Calculated properties

1. Li-Cd-Sn-Pd compound Li<sub>4</sub>Cd<sub>2</sub>SnPd (P4/mmm, no. 123): LAK density of states within about 0.4 eV of the Fermi energy 0.264 states/eV per atom
2. ZrPI (P3m1, no. 156): AM05 calculated E<sub>gap</sub> 1.37 eV